Calculated properties

Task: estimate the DD-PBE0 on HSE06 geometries result for Be on the Ga site next to a vacant O site in beta-Ga2O3 (charge 0, spin 1/2, on the Ga site with 4 O at a mean 1.84 Å and the O site with 3 Ga at a mean 1.91 Å, about Cs symmetry, nucleus: Be with 3 O at 1.56 to 1.59 Å, part of the defect, 3.9 Å from the atom with the most spin) (remark: this charge is never the stable one).
Answer: isotropic ⁹Be hyperfine coupling a -0.08 MHz, axial ⁹Be hyperfine coupling b (A∥ = a + 2b) -0.31 MHz, quadrupole coupling eQVzz/h of ⁹Be 2.10 MHz and net spin on the atom (in its Voronoi cell) 0.036 electrons